{"compound": "La4Mn2As5", "space_group": "P-3m1", "method": "r²SCAN+rVV10", "resistivity times mean free path along worst axis [×10⁻¹⁶ Ω m²]": 101}
{"compound": "Y2CuGa2Ge", "space_group": "P-6m2", "method": "DFT-r2SCAN", "reflectance (450 nm) [%]": 38, "reflectance (550 nm) [%]": 44, "reflectance (633 nm) [%]": 47, "reflectance (650 nm) [%]": 48}
{"compound": "KNaRuO4", "space_group": "P21/m", "method": "DFT-HSE06", "calculated least direct gap [eV]": 2.64}
{"compound": "Sr3NiInO6", "space_group": "P21/c", "method": "r²SCAN+U", "mean Bader basin volume (Sr) [Å³]": 15.9, "mean Bader basin volume (Ni) [Å³]": 7.6, "mean Bader basin volume (In) [Å³]": 13.0, "mean Bader basin volume (O) [Å³]": 13.5}
{"compound": "CsNaF3", "space_group": "C2/m", "method": "r²SCAN shifted to the HSE06 gap", "refractive index at 589 nm (along b)": 1.41, "refractive index at 589 nm (along c)": 1.42, "refractive index at 589 nm (perpendicular to the bc plane)": 2.23}
{"compound": "Mg4AgIn2", "space_group": "Cmmm", "method": "DFT-r2SCAN", "plasma frequency [eV]": 6.38, "rms Fermi velocity [×10⁵ m/s]": 10.7, "resistivity times mean free path [×10⁻¹⁶ Ω m²]": 13.4, "lowest plasma frequency [eV]": 5.62, "highest plasma frequency [eV]": 7.62, "resistivity times mean free path along best axis [×10⁻¹⁶ Ω m²]": 9.79}
{"compound": "BaMg4Si3", "space_group": "P4/mmm", "method": "DFT-r2SCAN", "mean Bader charge (Ba) [e]": 1.18, "mean Bader charge (Mg) [e]": 1.52, "mean Bader charge (Si) [e]": -2.42}
{"compound": "Pd3Ge", "space_group": "Immm", "method": "DFT-r2SCAN", "absorption of a small sphere in water (400 to 700 nm) [μm²/μm³]": 24, "absorption of a small sphere in water (700 to 1350 nm) [μm²/μm³]": 5.0}
{"compound": "Cs4P2Se6·4H2O", "space_group": "Pnnm", "method": "DFT-r2SCAN", "formation energy [eV per atom]": -1.03}
{"compound": "Ca2Pt4GaGe3", "space_group": "P-4m2", "method": "DFT-r2SCAN", "reflectance (450 nm) [%]": 48, "reflectance (550 nm) [%]": 61, "reflectance (633 nm) [%]": 67, "reflectance (650 nm) [%]": 66}
{"compound": "Fe2As3", "space_group": "R-3c", "method": "DFT-r2SCAN", "formation energy [eV per atom]": -0.01}
{"compound": "Ti6FeAs2", "space_group": "P-62m", "method": "DFT-r2SCAN", "states at the Fermi level per eV per atom of its element (Ti 3d)": 0.65, "states at the Fermi level per eV per atom of its element (Fe 3d)": 0.94, "states at the Fermi level per eV per atom of its element (As 4s)": 0.003, "states at the Fermi level per eV per atom of its element (As 4p)": 0.040}